DFT results

| Crystal | Case | Method | Remark | Magnetic moment within the Br's atomic spheres (at 17.1 fs) [μB] | Magnetic moment within the Br's atomic spheres (at 37.1 fs) [μB] | Magnetic moment within the Br's atomic spheres (at 60.4 fs) [μB] | Magnetic moment within the Br's atomic spheres (at 82.91 fs) [μB] | Magnetic moment within the Br's atomic spheres (at 114.22 fs) [μB] | Magnetic moment within the Br's atomic spheres (at 149.69 fs) [μB] |
|---|---|---|---|---|---|---|---|---|---|
| Br/Mo(110) at a coverage of 7.2 atoms/nm² | recoil ejection of Br from the surface, single trajectory, topmost Br bonded to 3 Mo atoms of the slab and given 3.983 eV of kinetic energy along the outward normal, 0.84 nm² supercell, T = 0 K | r2SCAN molecular dynamics | the fragment may still share charge with the slab where its flight was stopped | 0.00 | 0.00 | 0.00 | 0.00 | 0.00 | 0.27 |